The S_O–Sn_Si center in alpha-quartz SiO2 (P3_221) (charge -1, spin 1/2, about C1 symmetry, nucleus: S with 1 Si at 2.04 Å and 1 Sn at 2.49 Å, part of the defect, 2.49 Å from the atom with the most spin) was studied in PBEsol on HSE06 geometries, where its ³³S nuclear quadrupole coupling constant equals 19.8 MHz and its local spin population from Voronoi analysis equals 0.280 electrons.